First-principles data

* In2Hf2O7 (space group C2/m, No. 12), pressurized to 6 GPa: LDA calculated minimum direct band gap 0.322 eV
* ordered NaTa0.5Nb0.5O3 (space group P4/m, No. 83), biaxially strained by +3% in the (001) plane: r2SCAN calculated minimum direct band gap 2.314 eV
* Pb3HfZr2O9 (space group P4/mmm, No. 123), pressurized to 10 GPa: PBE calculated minimum direct band gap 2.474 eV
* S (space group P3221, No. 154): PBE0 calculated minimum direct band gap 4.033 eV